Compound	System	Functional	Remark	Dissociation energy D_0 [eV]
gas-phase dissociation SnMe3(NiPr2)⁻ → SnMe3⁻ + NiPr2	-	ωB97M-V//ωB97X-D3(BJ)	not checked against measurements; the ion is at best metastable	0.56
gas-phase dissociation V(SiMe3)Cl3⁺ (rearranged) → V(SiMe3)Cl2 + Cl⁺	-	ωB97M-V//ωB97X-D3(BJ)	not checked against measurements	10.02
the gas-phase dissociation LaPhCl2⁻ (rearranged) → LaPhCl⁻ (rearranged) + Cl	-	ωB97M-V//ωB97X-D3(BJ)	not checked against measurements	5.52
the gas-phase dissociation MnCp(C2Me2)(CO)⁺ → MnCp(C2Me2) + CO⁺	C2Me2: 2-butyne	ωB97M-V//ωB97X-D3(BJ)	not checked against measurements; a ground state's spin is unsure	8.24